Calculated properties

With r²SCAN ΔSCF on r²SCAN+rVV10 geometries, we obtain for a surface Si atom (bonded to 3 Si, and to N of the adsorbate; 1.4 Å below the adsorbate-free surface's top heavy atom) beside reacted Ti(NMe2)4 (split into C6H18FN3Ti (with F from the slab, with no bond to the surface) and C2H6N (on Si)) on F–Si(100)(2×1) with one Si–F bond per dimer atom (coverage 0.85 × 10¹⁴ cm⁻²) (remark: its lab check passed, but had no case like this; other products may be lower) a core-level Si 2p3/2 binding energy (from the vacuum level of the adsorbate-free surface, calibrated to one measured line) of 106.09 eV, a core-level Si 2p3/2 binding-energy shift (relative to the substrate's own line) of 0.54 eV, an initial-state part of the Si 2p3/2 shift (relative to the substrate's own line) of 0.23 eV and a final-state (screening) part of the Si 2p3/2 shift (relative to the substrate's own line) of 0.31 eV.
Calculations on a bilayer of MoSiGeN4 (N-Ge-N-Mo-N-Si-N from the bottom) on MoSi2N4 in AbBcBbA AcCbCcA stacking (stacking sequence read from the bottom up, capital letters denote anions, lattice-matched by strain) with HSE06-D3(BJ) on r²SCAN+rVV10 geometries (remark: not checked against measurements) yield an electrostatic potential step (vacuum above minus below) of 586.7 mV.
With PBEsol on HSE06 geometries, we obtain for yttrium substituting for hafnium paired with tantalum substituting for hafnium (Y_Hf–Ta_Hf) in polar orthorhombic hafnium dioxide (No. 29) (charge +1, spin 1/2, about C1 symmetry, nucleus: Y with 8 O at 2.18 to 3.04 Å, part of the defect, 2.37 Å from the atom with the most spin) (remark: the electron may be partly the host's own; the isotropic part lacks core polarization) an isotropic ⁸⁹Y hyperfine coupling a of 1.25 MHz and an axial ⁸⁹Y hyperfine coupling b (A∥ = a + 2b) of -0.53 MHz.
With DD-PBE0 on HSE06 geometries, we obtain for F on O's site next to N on O's site in monoclinic ZrO2 (P21/c) (charge -1, spin 1/2, on the O site with 4 Zr at a mean 2.21 Å and the O site with 3 Zr at a mean 2.09 Å, about C1 symmetry, nucleus: Zr with 6 O at 2.10 to 2.30 Å and 1 F at 2.18 Å, with the most spin) a net spin on the atom (in its Voronoi cell) of 0.309 electrons.